DFT results

r²SCAN+rVV10 predicts that KNa2IrCl6 [R3] has a minimum iridium–chlorine bond distance d_min of 2.35 angstrom, a minimum sodium–chlorine bond distance d_min of 2.70 angstrom and a minimum potassium–chlorine bond distance d_min of 2.95 angstrom.

r2SCAN meta-GGA gives NpMoO4(OH)2 [P-1] a conduction-band density-of-states effective mass of 3.1 m_e, an electron effective density of states (Nc) at 300 K of 1.4e+20 cm^-3, an energy difference from the first conduction band to the next with the same spin of 0.42 eV, an absolute energy difference between the majority- and minority-spin conduction band edges of 0.27 eV, a hole mass of 3.0 m_e and a hole density-of-states effective mass of 4.7 m_e.

r²SCAN+U gives CaV3O7 [Pnma] a pressure derivative of the band gap of -13.4 meV/GPa, a calculated volumetric deformation potential of the energy gap of 0.56 eV, a calculated hydrostatic deformation potential of the lowest direct gap (dE/d ln V) of 0.59 eV, a logarithmic volume derivative of the magnetic moment of 0.13 and a K of 42.0 GPa.

r2SCAN meta-GGA gives Pd4Pt3Ga [C2/m] a 4p-projected electron count per Ga site in the occupied bands of 2.1 and a barycentre of the filled part of the Ga 4p band referenced to the Fermi energy of -4.13 eV.

r2SCAN meta-GGA gives Tc2P3 [C2/m] an imaginary dielectric function ε_2 (interband only) at 3 eV of 15 and an imaginary dielectric function ε_2 (interband only) at 5 eV of 19.

r2SCAN meta-GGA gives SrMgPdSn2 [P4/nmm] an imaginary dielectric function ε_2 (interband only) at 3 eV of 9.5 and an imaginary dielectric function ε_2 (interband only) at 5 eV of 5.5.

r²SCAN+rVV10 gives KYbBr3 [Cm] a formation enthalpy of -2.05 eV/atom.

r2SCAN meta-GGA gives BiSc3(BO3)4 [R32] a conduction-band density-of-states effective mass of 3.6 m_e, an electron effective density of states (Nc) at 300 K of 1.7e+20 cm^-3, a ΔE to next CB of 0.26 eV, a hole mass of 4.0 m_e, a hole density-of-states effective mass of 4.9 m_e and an effective density of states at the valence band edge at 300 K of 2.8e+20 cm^-3.

r²SCAN+rVV10 predicts that Rb2TmYTe4 [P2/m] has a minimum thulium–tellurium bond distance d_min of 3.06 angstrom, a minimum yttrium–tellurium bond distance d_min of 3.09 angstrom and a minimum rubidium–tellurium bond distance d_min of 3.59 angstrom.

r²SCAN+rVV10 predicts that C12H10F13IN2S [P-1] has an average QTAIM atomic volume of C of 6.6 Å3, an average QTAIM atomic volume of H of 6.0 Å3, an average QTAIM atomic volume of N of 11.7 Å3, an average QTAIM atomic volume of S of 24.8 Å3, an average QTAIM atomic volume of I of 54.8 Å3 and an average QTAIM atomic volume of F of 14.2 Å3.

r2SCAN meta-GGA gives NaCaHoH6 [P-6] a basal-plane hole effective mass of 2.0 m_e and a hole effective mass along c of 1.4 m_e.

r2SCAN meta-GGA predicts that Ni7B3 [P63mc] has a calculated band-gap energy of 0.00 eV.